First-principles data

## triclinic Zn₇FeTa₈O₂₈ [#1]
DFT-r2SCAN results
crystallographic density D_x: 7.28 g cm⁻³
E_compound − E_competing phases: 9 meV/atom
crystal binding energy relative to isolated atoms: 6.16 eV per atom

## Sr2PH [R-3m]
r2SCAN+rVV10 results
crystallographic density D_x: 3.31 g cm⁻³
E_compound − E_competing phases: 116 meV/atom
crystal binding energy relative to isolated atoms: 3.41 eV per atom

## orthorhombic Rb₂Hg₃Se₄ [#72]
r2SCAN+rVV10 results
crystallographic density D_x: 6.64 g cm⁻³
E_compound − E_competing phases: -44 meV/atom
crystal binding energy relative to isolated atoms: 2.35 eV per atom

## cubic ordered GaSb₀.₂₅As₀.₇₅ [#215]
r2SCAN+rVV10 results
crystallographic density D_x: 5.41 g cm⁻³
E_compound − E_competing phases: 29 meV/atom
crystal binding energy relative to isolated atoms: 3.36 eV per atom

## TiV5C4 [C2/m]
DFT-PBEsol results
crystallographic density D_x: 5.66 g cm⁻³
E_compound − E_competing phases: 72 meV/atom
N(E_F): 0.60 per eV per atom

## orthorhombic Ca₃Pt₃Ga [#63]
DFT-r2SCAN results
crystallographic density D_x: 8.40 g cm⁻³
E_compound − E_competing phases: 33 meV/atom
crystal binding energy relative to isolated atoms: 4.73 eV per atom
N(E_F): 0.39 per eV per atom

## tetragonal SmHf₂N₃ [#139]
DFT-r2SCAN results
crystallographic density D_x: 11.73 g cm⁻³
E_compound − E_competing phases: 157 meV/atom
N(E_F): 0.21 per eV per atom

## orthorhombic BaLaCuS₃ [#62]
r2SCAN+rVV10 results
crystallographic density D_x: 5.13 g cm⁻³
E_compound − E_competing phases: -56 meV/atom
crystal binding energy relative to isolated atoms: 5.31 eV per atom

## FeV2Se5 [Cmcm]
rev-vdW-DF2 results
crystallographic density D_x: 5.82 g cm⁻³
E_compound − E_competing phases: 20 meV/atom
N(E_F): 0.34 per eV per atom

## hexagonal PuCuAl [#189]
DFT-r2SCAN results
crystallographic density D_x: 9.71 g cm⁻³
E_compound − E_competing phases: 47 meV/atom
crystal binding energy relative to isolated atoms: 3.87 eV per atom
N(E_F): 0.73 per eV per atom

## orthorhombic Cd₃Te₂Se [#44]
r2SCAN+rVV10 results
crystallographic density D_x: 5.73 g cm⁻³
crystal binding energy relative to isolated atoms: 2.53 eV per atom

## monoclinic BiO₂ [#15], non-spin-polarized
DFT-r2SCAN results
crystallographic density D_x: 9.31 g cm⁻³
crystal binding energy relative to isolated atoms: 3.72 eV per atom

## rhombohedral TaBSe [#166]
r2SCAN+rVV10 results
crystallographic density D_x: 9.97 g cm⁻³
E_compound − E_competing phases: -36 meV/atom
crystal binding energy relative to isolated atoms: 6.66 eV per atom
N(E_F): 0.16 per eV per atom

## monoclinic La₂Rh₂Zn [#15]
DFT-r2SCAN results
crystallographic density D_x: 8.29 g cm⁻³
E_compound − E_competing phases: 22 meV/atom
crystal binding energy relative to isolated atoms: 4.77 eV per atom
N(E_F): 0.51 per eV per atom

## BaCu9Ge4 [I4/mcm]
DFT-r2SCAN results
crystallographic density D_x: 8.10 g cm⁻³
E_compound − E_competing phases: -15 meV/atom
crystal binding energy relative to isolated atoms: 3.92 eV per atom
N(E_F): 0.18 per eV per atom

## tetragonal Sn₂₄O₄₄(CO₄) [#81], non-spin-polarized
DFT-r2SCAN results
crystallographic density D_x: 6.64 g cm⁻³
crystal binding energy relative to isolated atoms: 4.77 eV per atom
N(E_F): 0.056 per eV per atom